Computed values

TiTaCu (space group P4/nmm) by r²SCAN => magnetic moment per atom 0.00 μ_B/atom